Calculated properties

NiAl (CsCl prototype), Σ5 (310)[001] symmetric tilt GB, Sn on Al site, one impurity atom per 0.78 nm² by GGA-PBEsol (remark: not checked against measurements) → Rice-Wang change in cleavage work per impurity atom (negative when embrittling), impurity at its minimum-energy site on either cleaved surface -0.86 eV